First-principles data

| crystal | case | theory | remark | ⁶⁹Ga isotropic hyperfine coupling constant [MHz] | ⁶⁹Ga hyperfine tensor eigenvalue closest to zero [MHz] | ⁶⁹Ga hyperfine coupling Ayy (intermediate-magnitude principal value) [MHz] | principal value of A(⁶⁹Ga) with the largest magnitude [MHz] |
|---|---|---|---|---|---|---|---|
| low-density amorphous InGaZnO4 (5.53 g/cm³) | Ga atom (neighbours O at 1.84, 1.86, 1.90 and 1.92 Å; nearest metal In at 3.04 Å; 5.0 Å from the defect) at an O vacancy (charge +1; the missing O was bonded to 1 In, 1 Ga and 1 Zn; nearest metals In at 2.3 Å, Zn at 2.3 Å, Ga at 2.6 Å, Zn at 3.2 Å and Zn at 3.4 Å) | HSE06 on r2SCAN geometries | not checked against measurements; a learned potential made the glass; it may ionize in a larger cell; this method's Ga and In couplings were 30 to 70% too small in two measured radicals; the isotropic part lacks core polarization | 71.1 | 69.2 | 69.5 | 74.5 |